Computed values

formula; case; functional; remark; E_f + Em (lowest formation energy, long-range migration barrier), q = +2 [eV]
V_O in low-density a-InGaZnO4 (5.24 g/cm³); 168-atom supercell, sample 4, EF at the CBM, referenced to ½O2; DD-PBE0; "a learned potential made the glass; not checked against measurements"; 5.26